Calculated properties

At the r²SCAN level, the (11-20) surface of Sr2Au2PAs (space group P-6m2) (8.8 Å film) shows a surface energy σ of 0.8 J/m².

At the r²SCAN level, trigonal TaVN(11-20) surface (space group P3m1, trigonal) (7.5 Å thick layer) shows a surface energy σ of 3.0 J/m².